Simulation summary

Calculations on the nonpolar orthorhombic Pbcn polymorph of HfO$_2$ at an Te cation fraction of 6.25% (0 GPa, Hf$_{30}$Te$_2$O$_{64}$ quasirandom supercell, single configuration) with HSE06 on r2SCAN+rVV10 geometries (remark: not checked against measurements) yield an energy relative to the polar orthorhombic Pca2_1 phase of 10.0 meV per formula unit.